Relaxed structures from a DFT study of MoSi2 (P6222); C40 structure, in shear on (0001) along [01-10]

They can include metastable forms, forms that only their symmetry keeps from distorting, and reference structures, such as a clean host or a free molecule. Many lattices were held, and may come from another functional.

The crystal (MoSi2), relaxed in r2SCAN with its shear strain held at 1.4% and its other strains free:
{"group": "C2", "cell": {"a": 7.94, "b": 4.584, "c": 6.577, "beta": 90.8}, "sites": [["Mo", "2a", 0, 0.5002, 0], ["Mo", "4c", 0.25, 0.2502, 0.6667], ["Si", "4c", 0.0812, 0.2449, 0.3334], ["Si", "4c", 0.0827, 0.7534, 0.6667], ["Si", "4c", 0.1638, 0.0014, 0.0001]]}

The crystal (MoSi2), relaxed in r2SCAN with its shear strain held at 3.5% and its other strains free:
{"group": "C2", "cell": {"a": 7.94, "b": 4.584, "c": 6.585, "beta": 92.0}, "sites": [["Mo", "2b", 0, 0.5003, 0.5], ["Mo", "4c", 0.2499, 0.2505, 0.1668], ["Si", "4c", 0.0802, 0.2438, 0.8334], ["Si", "4c", 0.0837, 0.7523, 0.1668], ["Si", "4c", 0.1639, 0.0033, 0.5001]]}

The crystal (MoSi2), relaxed in r2SCAN with its shear strain held at 7% and its other strains free:
{"group": "C2", "cell": {"a": 7.938, "b": 4.582, "c": 6.609, "beta": 93.99}, "sites": [["Mo", "2b", 0, 0.5005, 0.5], ["Mo", "4c", 0.2499, 0.2508, 0.1671], ["Si", "4c", 0.0785, 0.2421, 0.8334], ["Si", "4c", 0.0855, 0.7503, 0.167], ["Si", "4c", 0.164, 0.0065, 0.5003]]}

The crystal (MoSi2), relaxed in r2SCAN with its shear strain held at 10.5% and its other strains free:
{"group": "C2", "cell": {"a": 7.934, "b": 4.58, "c": 6.651, "beta": 95.96}, "sites": [["Mo", "2b", 0, 0.5008, 0.5], ["Mo", "4c", 0.25, 0.7511, 0.8324], ["Si", "4c", 0.077, 0.2406, 0.8333], ["Si", "4c", 0.0872, 0.7482, 0.1673], ["Si", "4c", 0.1643, 0.0096, 0.5004]]}

The crystal (MoSi2), relaxed in r2SCAN with its shear strain held at 14% and its other strains free:
{"group": "C2", "cell": {"a": 7.929, "b": 4.576, "c": 6.713, "beta": 97.88}, "sites": [["Mo", "2b", 0, 0.5013, 0.5], ["Mo", "4c", 0.2497, 0.7512, 0.8319], ["Si", "4c", 0.0758, 0.2395, 0.8332], ["Si", "4c", 0.0887, 0.7464, 0.1678], ["Si", "4c", 0.1647, 0.0122, 0.5005]]}

The crystal (MoSi2), relaxed in r2SCAN with its shear strain held at 17.5% and its other strains free:
{"group": "C2", "cell": {"a": 7.921, "b": 4.569, "c": 6.79, "beta": 99.76}, "sites": [["Mo", "2b", 0, 0.502, 0.5], ["Mo", "4c", 0.2493, 0.7511, 0.8312], ["Si", "4c", 0.0749, 0.2387, 0.8331], ["Si", "4c", 0.0899, 0.7447, 0.1685], ["Si", "4c", 0.1651, 0.0146, 0.5004]]}

The crystal (MoSi2), relaxed in r2SCAN with its shear strain held at 21% and its other strains free:
{"group": "C2", "cell": {"a": 7.913, "b": 4.559, "c": 6.89, "beta": 101.56}, "sites": [["Mo", "2b", 0, 0.5039, 0.5], ["Mo", "4c", 0.2482, 0.7503, 0.831], ["Si", "4c", 0.0742, 0.2382, 0.833], ["Si", "4c", 0.0906, 0.7429, 0.17], ["Si", "4c", 0.1657, 0.0166, 0.5001]]}

The crystal (MoSi2), relaxed in r2SCAN with its shear strain held at 24.5% and its other strains free:
{"group": "C2", "cell": {"a": 7.9, "b": 4.533, "c": 7.023, "beta": 103.26}, "sites": [["Mo", "2a", 0, 0.5105, 0], ["Mo", "4c", 0.2444, 0.7481, 0.3339], ["Si", "4c", 0.0727, 0.2373, 0.3315], ["Si", "4c", 0.0919, 0.7397, 0.6718], ["Si", "4c", 0.167, 0.0197, 0.9998]]}

The crystal (MoSi2), relaxed in r2SCAN with its shear strain held at 28% and its other strains free:
{"group": "C2", "cell": {"a": 7.954, "b": 4.494, "c": 7.117, "beta": 105.0}, "sites": [["Mo", "2a", 0, 0.5284, 0], ["Mo", "4c", 0.226, 0.7411, 0.3466], ["Si", "4c", 0.0538, 0.2336, 0.3332], ["Si", "4c", 0.1056, 0.7335, 0.67], ["Si", "4c", 0.1706, 0.0276, 0.0054]]}

The crystal (MoSi2), relaxed in r2SCAN with its shear strain held at 22.33% and its other strains free:
{"group": "C2", "cell": {"a": 7.904, "b": 4.551, "c": 6.937, "beta": 102.22}, "sites": [["Mo", "2b", 0, 0.5059, 0.5], ["Mo", "4c", 0.2469, 0.7497, 0.832], ["Si", "4c", 0.0736, 0.238, 0.8324], ["Si", "4c", 0.0912, 0.7418, 0.1702], ["Si", "4c", 0.1662, 0.0175, 0.5]]}

The crystal (MoSi2), relaxed in PBEsol with its shear strain held at 1.4% and its other strains free:
{"group": "C2", "cell": {"a": 7.926, "b": 4.576, "c": 6.571, "beta": 90.8}, "sites": [["Mo", "2b", 0, 0.5002, 0.5], ["Mo", "4c", 0.25, 0.7501, 0.8333], ["Si", "4c", 0.0814, 0.2455, 0.8334], ["Si", "4c", 0.0828, 0.7529, 0.1667], ["Si", "4c", 0.1642, 0.0014, 0.5001]]}

The crystal (MoSi2), relaxed in PBEsol with its shear strain held at 3.5% and its other strains free:
{"group": "C2", "cell": {"a": 7.926, "b": 4.576, "c": 6.578, "beta": 92.0}, "sites": [["Mo", "2b", 0, 0.5005, 0.5], ["Mo", "4c", 0.2499, 0.7503, 0.8332], ["Si", "4c", 0.0803, 0.2443, 0.8334], ["Si", "4c", 0.0839, 0.7517, 0.1668], ["Si", "4c", 0.1642, 0.0035, 0.5002]]}

The crystal (MoSi2), relaxed in PBEsol with its shear strain held at 7% and its other strains free:
{"group": "C2", "cell": {"a": 7.924, "b": 4.574, "c": 6.603, "beta": 93.99}, "sites": [["Mo", "2b", 0, 0.501, 0.5], ["Mo", "4c", 0.2498, 0.7505, 0.833], ["Si", "4c", 0.0785, 0.2425, 0.8334], ["Si", "4c", 0.0858, 0.7496, 0.167], ["Si", "4c", 0.1643, 0.0069, 0.5004]]}

The crystal (MoSi2), relaxed in PBEsol with its shear strain held at 10.5% and its other strains free:
{"group": "C2", "cell": {"a": 7.922, "b": 4.571, "c": 6.645, "beta": 95.96}, "sites": [["Mo", "2b", 0, 0.5016, 0.5], ["Mo", "4c", 0.2495, 0.7506, 0.8326], ["Si", "4c", 0.077, 0.241, 0.8334], ["Si", "4c", 0.0875, 0.7477, 0.1674], ["Si", "4c", 0.1646, 0.01, 0.5005]]}

The crystal (MoSi2), relaxed in PBEsol with its shear strain held at 14% and its other strains free:
{"group": "C2", "cell": {"a": 7.917, "b": 4.567, "c": 6.704, "beta": 97.89}, "sites": [["Mo", "2b", 0, 0.5025, 0.5], ["Mo", "4c", 0.2491, 0.7505, 0.832], ["Si", "4c", 0.0757, 0.2397, 0.8333], ["Si", "4c", 0.0891, 0.7456, 0.1678], ["Si", "4c", 0.165, 0.0129, 0.5006]]}

The crystal (MoSi2), relaxed in PBEsol with its shear strain held at 17.5% and its other strains free:
{"group": "C2", "cell": {"a": 7.913, "b": 4.56, "c": 6.778, "beta": 99.77}, "sites": [["Mo", "2b", 0, 0.5035, 0.5], ["Mo", "4c", 0.2484, 0.7501, 0.8313], ["Si", "4c", 0.0746, 0.2389, 0.8333], ["Si", "4c", 0.0904, 0.7439, 0.1685], ["Si", "4c", 0.1654, 0.0153, 0.5006]]}

The crystal (MoSi2), relaxed in PBEsol with its shear strain held at 24.5% and its other strains free:
{"group": "C2", "cell": {"a": 7.901, "b": 4.521, "c": 7.002, "beta": 103.29}, "sites": [["Mo", "2a", 0, 0.5142, 0], ["Mo", "4c", 0.2412, 0.7462, 0.3359], ["Si", "4c", 0.07, 0.2367, 0.3314], ["Si", "4c", 0.0944, 0.7385, 0.6706], ["Si", "4c", 0.1677, 0.0214, 0.0008]]}

The crystal (MoSi2), relaxed in PBEsol with its shear strain held at 21% and its other strains free:
{"group": "C2", "cell": {"a": 7.904, "b": 4.546, "c": 6.879, "beta": 101.57}, "sites": [["Mo", "2b", 0, 0.5069, 0.5], ["Mo", "4c", 0.2462, 0.7488, 0.8323], ["Si", "4c", 0.0731, 0.2381, 0.8329], ["Si", "4c", 0.0918, 0.7418, 0.1695], ["Si", "4c", 0.1662, 0.0179, 0.5004]]}

The crystal (MoSi2), relaxed in RPBE with its shear strain held at 1.4% and its other strains free:
{"group": "C2", "cell": {"a": 8.019, "b": 4.63, "c": 6.635, "beta": 90.8}, "sites": [["Mo", "2b", 0, 0.5001, 0.5], ["Mo", "4c", 0.25, 0.2502, 0.1667], ["Si", "4c", 0.0813, 0.2452, 0.8333], ["Si", "4c", 0.0827, 0.7533, 0.1667], ["Si", "4c", 0.164, 0.0013, 0.5]]}

The crystal (MoSi2), relaxed in RPBE with its shear strain held at 3.5% and its other strains free:
{"group": "C2", "cell": {"a": 8.019, "b": 4.629, "c": 6.642, "beta": 92.0}, "sites": [["Mo", "2a", 0, 0.5002, 0], ["Mo", "4c", 0.2499, 0.2504, 0.6667], ["Si", "4c", 0.0802, 0.244, 0.3334], ["Si", "4c", 0.0837, 0.7521, 0.6668], ["Si", "4c", 0.164, 0.0033, 0.0002]]}

The crystal (MoSi2), relaxed in RPBE with its shear strain held at 7% and its other strains free:
{"group": "C2", "cell": {"a": 8.018, "b": 4.628, "c": 6.667, "beta": 93.99}, "sites": [["Mo", "2a", 0, 0.5005, 0], ["Mo", "4c", 0.25, 0.2508, 0.6672], ["Si", "4c", 0.0786, 0.2423, 0.3335], ["Si", "4c", 0.0855, 0.7502, 0.667], ["Si", "4c", 0.1641, 0.0065, 0.0005]]}

The crystal (MoSi2), relaxed in RPBE with its shear strain held at 10.5% and its other strains free:
{"group": "C2", "cell": {"a": 8.018, "b": 4.626, "c": 6.71, "beta": 95.96}, "sites": [["Mo", "2b", 0, 0.5006, 0.5], ["Mo", "4c", 0.2499, 0.2512, 0.1677], ["Si", "4c", 0.077, 0.2408, 0.8335], ["Si", "4c", 0.0871, 0.7483, 0.1673], ["Si", "4c", 0.1643, 0.0095, 0.5007]]}

The crystal (MoSi2), relaxed in RPBE with its shear strain held at 14% and its other strains free:
{"group": "C2", "cell": {"a": 8.014, "b": 4.621, "c": 6.772, "beta": 97.88}, "sites": [["Mo", "2b", 0, 0.5013, 0.5], ["Mo", "4c", 0.2498, 0.7512, 0.8316], ["Si", "4c", 0.0758, 0.2397, 0.8334], ["Si", "4c", 0.0886, 0.7464, 0.1678], ["Si", "4c", 0.1646, 0.0121, 0.5007]]}

The crystal (MoSi2), relaxed in RPBE with its shear strain held at 17.5% and its other strains free:
{"group": "C2", "cell": {"a": 8.009, "b": 4.613, "c": 6.851, "beta": 99.76}, "sites": [["Mo", "2b", 0, 0.5019, 0.5], ["Mo", "4c", 0.2494, 0.751, 0.8309], ["Si", "4c", 0.075, 0.2391, 0.8334], ["Si", "4c", 0.0897, 0.7447, 0.1687], ["Si", "4c", 0.165, 0.0143, 0.5006]]}

The crystal (MoSi2), relaxed in RPBE with its shear strain held at 24.5% and its other strains free:
{"group": "C2", "cell": {"a": 7.998, "b": 4.572, "c": 7.087, "beta": 103.26}, "sites": [["Mo", "2b", 0, 0.5117, 0.5], ["Mo", "4c", 0.2431, 0.7475, 0.8346], ["Si", "4c", 0.0715, 0.2372, 0.8319], ["Si", "4c", 0.0925, 0.7394, 0.1716], ["Si", "4c", 0.1673, 0.02, 0.5004]]}

The crystal (MoSi2), relaxed in RPBE with its shear strain held at 21% and its other strains free:
{"group": "C2", "cell": {"a": 8.002, "b": 4.6, "c": 6.955, "beta": 101.55}, "sites": [["Mo", "2a", 0, 0.5047, 0], ["Mo", "4c", 0.2477, 0.7499, 0.3313], ["Si", "4c", 0.074, 0.2383, 0.3332], ["Si", "4c", 0.0906, 0.7427, 0.67], ["Si", "4c", 0.1658, 0.0167, 0.0004]]}
